Simulation summary

Task: estimate the r²SCAN+SOC result for Zr9Pt11 (I4/m, #87) (r2SCAN-optimized geometry).
Answer: resistivity–mean free path product for transport along a, constant-λ approximation 33.5 ×10⁻¹⁶ Ω m², ρλ along the c axis at constant λ 21.2 ×10⁻¹⁶ Ω m² and ρλ (constant λ, from direction-averaged σ) 28.1 ×10⁻¹⁶ Ω m²

Task: estimate the LAK result for buckhornite (Pb2BiAuTe2S3) (r2SCAN-optimized geometry with lattice parameters a < c < b) (remark: without dispersion, so weakly bound layers or chains may lie too far apart).
Answer: resistivity–mean free path product for transport along a, constant-λ approximation 54.3 ×10⁻¹⁶ Ω m², b-axis ρ₀λ figure of merit in the constant-mean-free-path approximation 71.5 ×10⁻¹⁶ Ω m², ρλ along the c axis at constant λ 35300 ×10⁻¹⁶ Ω m² and ρλ (constant λ, from direction-averaged σ) 92.5 ×10⁻¹⁶ Ω m²

Task: estimate the r2SCAN result for parkerite-type Rh3Bi2S2 (structure relaxed with r2SCAN, axes chosen so that a > b > c).
Answer: ρλ (constant λ, from direction-averaged σ) 34.2 ×10⁻¹⁶ Ω m²

Task: estimate the LAK result for tetragonal MoGe2 (r2SCAN-optimized geometry).
Answer: resistivity–mean free path product for transport along a, constant-λ approximation 75.8 ×10⁻¹⁶ Ω m², ρλ along the c axis at constant λ 68.3 ×10⁻¹⁶ Ω m² and ρλ (constant λ, from direction-averaged σ) 73.1 ×10⁻¹⁶ Ω m²

Task: estimate the HSE06 result for CaIrIn4 (Pmma, #51) (relaxed using the r2SCAN functional, b the shortest axis and a the longest).
Answer: resistivity–mean free path product for transport along a, constant-λ approximation 41.3 ×10⁻¹⁶ Ω m², b-axis ρ₀λ figure of merit in the constant-mean-free-path approximation 20.4 ×10⁻¹⁶ Ω m², ρλ along the c axis at constant λ 37.0 ×10⁻¹⁶ Ω m² and ρλ (constant λ, from direction-averaged σ) 29.9 ×10⁻¹⁶ Ω m²

Q: What does HSE06 give for ScGe2 (Cmcm, #63) (r²SCAN geometry, c < a < b setting)?
A: The resistivity–mean free path product for transport along a, constant-λ approximation is 12.8 ×10⁻¹⁶ Ω m², the b-axis ρ₀λ figure of merit in the constant-mean-free-path approximation is 19.4 ×10⁻¹⁶ Ω m², the ρλ along the c axis at constant λ is 9.53 ×10⁻¹⁶ Ω m² and the ρλ (constant λ, from direction-averaged σ) is 12.8 ×10⁻¹⁶ Ω m².

Q: What does r²SCAN+SOC give for Ni2TiSn (Fm-3m, #225) (r2SCAN-optimized geometry) (remark: the lattice has imaginary phonons at 295 K in one or more functionals)?
A: The product of bulk resistivity and electron mean free path, ρ₀λ, for constant mean free path is 12.9 ×10⁻¹⁶ Ω m².

Q: What does HSE06 give for NbNiB (Cmcm) (r2SCAN structure, axes c < a < b)?
A: The resistivity–mean free path product for transport along a, constant-λ approximation is 15.2 ×10⁻¹⁶ Ω m², the b-axis ρ₀λ figure of merit in the constant-mean-free-path approximation is 31.6 ×10⁻¹⁶ Ω m², the ρλ along the c axis at constant λ is 17.4 ×10⁻¹⁶ Ω m² and the ρλ (constant λ, from direction-averaged σ) is 19.4 ×10⁻¹⁶ Ω m².